* InGa2As3 (space group I-4m2), +1.6% biaxial strain in the (001) plane, other dimensions held: GFN1-xTB (tight binding) strain energy per atom 4.956 meV/atom, mean in-plane normal stress in the tension-positive convention 1.945 GPa
* Ba1 Cl1 P1 (space group Cc, no. 9), -3% (001) biaxial strain: PBEsol strain energy per atom 9.179 meV/atom, mean in-plane normal stress in the tension-positive convention -1.681 GPa